amorphous InGaZnO_x (In/Ga/Zn molar ratio 1/2/1), O atom (bonded to 1 In and 2 Ga; 2.78 Å from the defect) at interstitial H (charge -1; as H on metal; nearest metals Zn at 1.8 Å, In at 1.9 Å, Zn at 2.8 Å, Ga at 3.0 Å and Zn at 3.2 Å); LAK on r2SCAN geometries (remark: such values missed their lab check; a learned potential made the glass; usually not the lowest form at this charge; includes a lasting rearrangement of the glass); ¹⁷O quadrupole coupling C_Q (eQV_zz/h) 3.50 MHz
aqueous cleavage of the Si-O bond of Si(CH2Cl)(OH)2-OSiH3 (a cluster model of a low-k film or a silane's monolayer) by HF, 3 additional explicit water molecules, 1 M etchant, associative mechanism; ωB97M-V/SMD//B3LYP-D4 (remark: this method missed its lab check); E_el(reactant complex) − E_el(separated reactants) -37.8 kJ/mol; ΔE_el(separated reactants → TS1, Si–F formation + 2 H transfers) -6.5 kJ/mol; electronic energy change from the separated reactants to the first intermediate (adduct) -21.2 kJ/mol; electronic energy change from the isolated reactants to transition state 2 (hydrogen transfer) -18.5 kJ/mol; ΔE_elec of INT2 (adduct) vs. separated reactants -23.5 kJ/mol; electronic energy ΔE of the third TS (rupture of the Si–O bond) measured from the isolated reactants -21.3 kJ/mol
monoclinic gallium(III) oxide, point defect Al_Ga, charge 0, on the Ga site with 6 O at 1.94 to 2.07 Å, atom: O with 2 Ga at 1.84 to 1.95 Å and 1 Al at 1.88 Å, 1.9 Å from the defect; r2SCAN ΔSCF (remark: such values missed their lab check); O 1s core-level shift relative to the same site in the perfect crystal 0.00 eV; O 1s BE shift referenced to the mean over O sites in the pristine host -0.23 eV; initial-state component of the oxygen 1s XPS chemical shift, referenced to the same crystallographic site in the defect-free host -0.17 eV; screening contribution to the O 1s binding-energy shift with respect to the corresponding site in the pristine crystal 0.17 eV
hexagonal zirconium diboride (ZrB₂) (space group P6/mmm), V_Zr–H complex, H at a site neighboring 1 B; PBEsol on rescaled r2SCAN geometries (remark: not checked against measurements); binding energy of interstitial hydrogen to the vacancy excluding ZPE (positive for attraction) 1.21 eV; E_b(H–vacancy) for interstitial H (positive = bound, incl. r²SCAN ZPE) 1.25 eV
single Pd adatom at an A-type step on Pd(111); RPBE (remark: the slab's magnetism may be an artefact); total-energy difference, adatom at the base of the step minus adatom on the terrace -0.628 eV
germanium-I, point defect Ga_Ge, charge state -1; r2SCAN; Ga displacement from the ideal lattice site 0.00 angstrom
monolayer of GeS isostructural with SnS, unpolarized state clamped to the polar lattice, +1% equibiaxial strain; r2SCAN+rVV10 (remark: not checked against measurements); energy relative to the polar phase 914.90 meV per 4-atom cell
gas-phase dissociative electron attachment e⁻ + LaH(OMe)2 → La(OMe)2⁻ + H; ωB97M-V//ωB97X-D3(BJ) (remark: not checked against measurements); thermodynamic threshold energy at 0 K 2.26 eV
InGaZnO₄ (amorphous, quench rate = 270 K/ps), O atom (bonded to 1 In, 1 Ga and 1 Zn; 2.75 Å from the defect) at an O vacancy (charge +2; the missing O was bonded to 2 In and 2 Zn; nearest metals Zn at 1.6 Å, Zn at 1.9 Å, In at 2.5 Å, In at 2.6 Å and Ga at 3.0 Å); HSE06 on r2SCAN geometries (remark: such values missed their lab check; a learned potential made the glass; includes a lasting rearrangement of the glass; the sign means little, as η is near 1); ¹⁷O quadrupole coupling C_Q (eQV_zz/h) -4.15 MHz
bare Rh(111), Si atom (bonded to 4 O) of intact adsorbed Si(OEt)4, coverage 1.01 per nm²; r2SCAN+rVV10; smallest bond length d(Si–O) 1.63 angstrom; d_max(Si–O) 1.64 angstrom; height z (z = 0 at the top heavy atom of the adsorbate-free surface) 2.9 angstrom
silicon-I, Ga_Si–Cᵢ, charge -1, atom: C with 3 Si at 1.75 to 1.81 Å, part of the defect; PBEsol ΔSCF on r2SCAN geometries (remark: such values missed their lab check; one k-point can split like atoms by about 0.3 eV); C 1s XPS chemical shift vs. C on the Si site (q = 0) -2.65 eV
gas-phase dissociation Ag(Me-amd)⁺ → Ag + Me-amd⁺ (rearranged), Me-amd: N,N'-dimethylacetamidinato; ωB97M-V//ωB97X-D3(BJ) (remark: not checked against measurements); ΔE_diss(0 K) 3.61 eV